{"compound": "adsorbate-free W (110) facet", "system": "surface W atom (bonded to 10 W, and to Cl of the adsorbate; level with the adsorbate-free surface's top heavy atom; one of 7 alike) beside the adsorbed product of the step MoOCl4 → MoOCl3* + Cl*, surface coverage 0.88 nm⁻²", "method": "r2SCAN+rVV10", "remark": "not fully relaxed in its magnetic state; the product may have lower forms", "shortest bond length W-W [Å]": 2.65, "longest bond length W-W [Å]": 3.20, "bond length W-Cl (to the adsorbate) [Å]": 2.57}